Simulation summary

| Crystal | Space group | Case | Functional | Minimum optical phonon frequency ω$_{min}$ at the Γ point (imaginary modes negative) [cm⁻¹] | Mean high-frequency relative permittivity | Directionally averaged long-wavelength refractive index | Birefringence Δn (n$_{e}$ − n$_{o}$) |
|---|---|---|---|---|---|---|---|
| CaBiO$_{3}$ | R3, #146 | external pressure of 5 GPa | DFT (PBEsol) | 109.0 | 5.305 | 2.303 | -0.034 |